| Crystal | Symmetry | experiment | Functional | Result |
|---|---|---|---|---|
| Pm2SCl2 | R-3m | - | rev-vdW-DF2 | mass density 5.09 g/cm^3; signed distance to the hull of all other phases (positive above) -20 meV atom⁻¹; DOS at the Fermi level 0.34 per eV per atom |
| Be₁₆Ge₁₅CAs₃₂ | No. 81 | - | r2SCANh | mass density 4.90 g/cm^3; signed distance to the hull of all other phases (positive above) 46 meV atom⁻¹ |
| YNbO₈Se₂ | No. 64 | - | r²SCAN | mass density 4.77 g/cm^3; signed distance to the hull of all other phases (positive above) -15 meV atom⁻¹; atomization energy per atom 5.33 eV per atom |
| PbO | P4/nmm | density 9.35 g/cm³ (red, tetragonal (litharge), 303 K, X-ray), cohesive energy 3.4214 eV per atom (red, 0 K) | r²SCAN | mass density 8.74 g/cm^3; atomization energy per atom 4.08 eV per atom |